Sr2CoTeO6 in P21/c, (011) surface, ending in half a plane of Co over O
functional: r²SCAN+U
local magnetic moment of the topmost Co atoms: 2.35 Bohr magnetons

Pr5GeSi2 in I4/mcm, (101) surface, ending in half a plane of Pr over Pr and Si
functional: r²SCAN
remark: 4f moments left out
local magnetic moment of the topmost Pr atoms: 0.31 Bohr magnetons

pentlandite-type Co$_8$RuS$_8$(110) slab, top layer half a layer of Co$_4$S$_4$, then Co$_4$RuS$_4$ and Co$_4$S$_4$
functional: r²SCAN
local magnetic moment of the topmost Co atoms: 1.78 Bohr magnetons

monoclinic Y$_2$FeCrO$_6$(10$\bar{1}$) slab in P2$_1$/c, top layer O, then 2 O and Y
functional: r²SCAN+U
local magnetic moment of the topmost Cr atoms: 2.25 Bohr magnetons
local magnetic moment of the topmost Fe atoms: 3.78 Bohr magnetons